orthorhombic tin silicide SnSi5(0 1 0) surface [Imm2, No. 44], 17.8 Å film with H-terminated surfaces / DFT-PBEsol / EA: 3.8 eV